{"compound": "Si dangling bond backed by O_2Ge in the interface region of SiO₂ on the Ge(001) substrate", "system": "1.1 Å into the amorphous SiO2 from interface 2, total charge +1, reaction: Si-H → bare Si + H in a nearby bond", "method": "DFT-r2SCAN", "remark": "one path at one site in one model; a route with other bond changes is lower; more than one step, with one saddle converged; the same calculation in HSE06 missed its lab check", "ΔE_TS vs. neutral passivated site and a hole at the Ge valence band maximum [eV]": 2.57}